Q: What does HSE06 hybrid DFT give for Al on Mo's site in 2H-MoTe2 [P63/mmc] (remark: not checked against measurements)?
A: The emission FWHM at room temperature for electron capture in charge state 0 is 0.22 eV.